First-principles data

compound  symmetry  case  method  remark  axial hyperfine parameter b of ⁹¹Zr (defined by A∥ = a + 2b) [MHz]
monoclinic ZrO2  P21/c  Al on Zr's site, charge +1, spin 1, about C1 symmetry, nucleus: Zr with 7 O at 2.03 to 2.28 Å, 2.28 Å from the atom with the most spin  DD-PBE0 on HSE06 geometries  a lower, rearranged state exists; the isotropic part lacks core polarization  0.50
ordered Hf0.5Zr0.5O2  #7  La_Zr, polar orthorhombic phase, Hf and Zr in alternate (001) planes, charge +2, spin 3/2, about C1 symmetry, nucleus: Zr with 7 O at 2.01 to 2.26 Å, 2.2 Å from the atom with the most spin  HSE06 hybrid DFT  a lower, rearranged state exists; the ground state is unsure; the defect's images may have set the spin's place; the isotropic part lacks core polarization  0.27